First-principles data

Crystal  Case  Method  Remark  Electric quadrupole coupling constant of strontium-87 [MHz]  EFG asymmetry (V_xx − V_yy)/V_zz  ∫(ρ↑ − ρ↓) dV over the atom's Voronoi cell [electrons]  Spin-up minus spin-down s occupation in the atom's PAW sphere [electrons]  N_d↑ − N_d↓ in the atom's PAW sphere [electrons]
antiferrodistortive STO  O vacancy adjacent to a Sr vacancy, charge +1, spin 1/2, on the O site with 4 Sr and 2 Ti at a mean 2.49 Å, about C1 symmetry, nucleus: Sr with 12 O at 2.64 to 2.96 Å, 2.94 Å from the atom with the most spin  HSE  this charge is never the stable one; some of the distortion may be the host's own  -19.1  0.73  -0.004  -0.001  -0.002